First-principles data

Calculations on polar orthorhombic (Pca21) HfO2 with Ca on 6.25% of the cation sites and compensating vacancies on 3.12% of the O sites ((001) film at +2% biaxial strain, one quasi-random Hf30Ca2O62 cell) with r2SCAN+rVV10 yield a mean polar displacement of the anions from their fluorite sites of 0.247 Å.

With r2SCAN+rVV10, we obtain for polar orthorhombic (Pca21) ZrO2 with La on 12.5% of the cation sites and compensating vacancies on 3.12% of the O sites ((001) film at 0% biaxial strain, one quasi-random Zr28La4O62 cell) (remark: the polar phase is strongly distorted) a mean polar displacement of the anions from their fluorite sites of 0.180 Å.

Calculations on polar orthorhombic (Pca21) ZrO2 with Ga on 12.5% of the cation sites and compensating vacancies on 3.12% of the O sites ((001) epitaxial film, 0% biaxial strain, alloy modeled by one Zr28Ga4O62 SQS) with r2SCAN+rVV10 (remark: the polar phase is strongly distorted) yield a mean polar displacement of the anions from their fluorite sites of 0.167 Å.